Calculated properties

r2SCAN gives the Mn-Cl pair (Mn on Cu's site and Cl on Cu's site) in Cu in Fm-3m (108-site supercell, 3.74 Å apart, on lattice sites 3.57 Å apart, sharing 4 host neighbours) a d_min(Cl-Cu) of 2.53 Å and a displacement of Cl from the ideal lattice site of 0.14 Å.